PBEsol predicts that macedonite (PbTiO₃) (-2.4% biaxial strain in (001), no Poisson relaxation) has an average nearest-neighbor distance of 1.977 Å, a min. Ti–1NN distance of 1.775 Å and a longest Ti–neighbour distance in the first coordination sphere of 1.925 Å. r2SCAN gives TaW₃ (space group Pm-3m, No. 221) (constrained to the TaCo₃ lattice) an average nearest-neighbor distance of 2.547 Å and an average of the 12 shortest interatomic distances from the W site of 2.547 Å. PBEsol gives TiMoN (space group I4₁md, No. 109) (constrained to the WMoN lattice) an average nearest-neighbor distance of 2.032 Å and an average of the 3 shortest interatomic distances from the Ti site of 2.086 Å. PBEsol gives GaAl₃N₄ (space group P-4m2, No. 115) (under uniaxial strain of +3% in the [001] direction, other dimensions fixed) an average nearest-neighbor distance of 1.920 Å, a min. Al–1NN distance of 1.911 Å and a longest Al–neighbour distance in the first coordination sphere of 1.919 Å. PBEsol gives ScPt (space group Pm-3m, No. 221) (constrained to the ScCu lattice) an average nearest-neighbor distance of 2.779 Å and an average of the 8 shortest interatomic distances from the Pt site of 2.779 Å. PBEsol gives Ga₂AlN₃ (space group P-3m1, No. 164) (constrained to the Sc₂AlN₃ lattice) an average nearest-neighbor distance of 2.158 Å and an average of the 6 shortest interatomic distances from the Ga site of 2.187 Å. PBEsol predicts that TiP-type ZrAs (+2% biaxial strain in (0001), no Poisson relaxation) has an average nearest-neighbor distance of 2.712 Å, a min. Zr–1NN distance of 2.678 Å and a longest Zr–neighbour distance in the first coordination sphere of 2.813 Å. PBEsol gives zinc-blende GaAs (space group F-43m, No. 216) (-3% biaxial strain in (001), no Poisson relaxation) an average nearest-neighbor distance of 2.403 Å, a min. Ga–1NN distance of 2.403 Å and a longest Ga–neighbour distance in the first coordination sphere of 2.403 Å. PBEsol gives delta′-NbN (space group P63/mmc) (+2% biaxial strain in the (0001) plane, other dimensions held) an average nearest-neighbor distance of 2.221 Å, a min. N–1NN distance of 2.221 Å and a longest N–neighbour distance in the first coordination sphere of 2.221 Å. PBEsol gives zinc-blende BP (space group F-43m, No. 216) (+3% biaxial strain in (001), no Poisson relaxation) an average nearest-neighbor distance of 1.997 Å, a min. P–1NN distance of 1.997 Å and a longest P–neighbour distance in the first coordination sphere of 1.997 Å. PBEsol gives zinc-blende AlAs (-2.25% biaxial strain in (001), no Poisson relaxation) an average nearest-neighbor distance of 2.420 Å, a min. Al–1NN distance of 2.420 Å and a longest Al–neighbour distance in the first coordination sphere of 2.420 Å. r2SCAN predicts that Ag₂AuGe (space group F-43m, No. 216) (constrained to the Li₂AuGe lattice) has an average nearest-neighbor distance of 2.672 Å and an average of the 8 shortest interatomic distances from the Ag site of 2.672 Å.